Simulation summary

* Mg2Ni4C in I41/amd, (001) surface, 5.6 Å film: BEEF-vdW theoretical band gap 0.0 eV
* MgCd₂Hg₂S₅ in I4̄m2, No. 119, (100) surface, 6.2 Å thick layer: DFT (r2SCAN) theoretical band gap 1.5 eV
* Pd₈Si₂S in C2/m, No. 12, (110) surface, 3.8 Å thick layer: DFT (r2SCAN) theoretical band gap 0.0 eV
* bismuth telluride in Pnma, No. 62: EV93 theoretical band gap 0.8 eV [lab value: Bi2Te3 (trigonal, R-3m): band gap = 0.13 eV]
* SrMoF₆ in I4/m, No. 87, (110) surface, 8.7 Å thick layer: AM05 theoretical band gap 0.0 eV
* ScAsS in P4/nmm, No. 129, (100) surface, 5.5 Å thick layer: hybrid DFT (HSE06) theoretical band gap 0.0 eV
* ThRh2B2C in I4/mmm, (100) surface, 7.7 Å film: hybrid DFT (HSE06) theoretical band gap 0.0 eV
* Zr₃Nb₂N₅ in C2/m, No. 12: WC theoretical band gap 0.0 eV
* Pt₂CuZn in R3̄m, No. 166, (112̄0) surface, 8.3 Å thick layer: DFT (LDA) theoretical band gap 0.0 eV
* CrTiHfN₃ in P3m1, No. 156, (112̄0) surface, 7.7 Å thick layer: hybrid DFT (HSE06) (remark: not the ground state) theoretical band gap 0.0 eV
* B₃PAsSb in Cm, No. 8, (010) surface, 8.5 Å thick layer: MS1 theoretical band gap 1.0 eV
* Ti₃VC₂N₂ in C2/m, No. 12, (010) surface, 4.5 Å thick layer: hybrid DFT (HSE06) theoretical band gap 0.0 eV